Computed values

With hybrid DFT (HSE06), we obtain for interstitial N in wurtzite BeO (space group P63mc) (charge -1) a minimum nitrogen–oxygen separation r_min of 1.39 Å, a k_stretch(N–O) for the nearest O of 39.0 eV/Å², a N–Be distance to the 2 nearest Be neighbors of 1.57 Å, a N–Be stretching force constant for the 2 nearest Be neighbors of 16.5 eV/Å², a N–Be distance (3rd nearest Be atom) of 1.66 Å and a N–Be stretching force constant for the 3rd nearest Be atom of 8.6 eV/Å².